Simulation summary

Compound & Symmetry & Case & Method & Remark & Isotropic ⁶⁹Ga hyperfine coupling a [MHz] & Axial ⁶⁹Ga hyperfine coupling b (A∥ = a + 2b) [MHz] \\
\hline
wurtzite GaN & P63mc & Li on Ga's site next to Mg on Ga's site, charge -1, spin 1, about Cs symmetry, nucleus: Ga with 4 N at 1.92 to 1.96 Å, 1.92 Å from the atom with the most spin, mean of 2 alike & r2SCAN on HSE06 geometries & the isotropic part lacks core polarization; in a test radical the isotropic part was over 25% off the all-electron value & -53.4 & -0.69 \\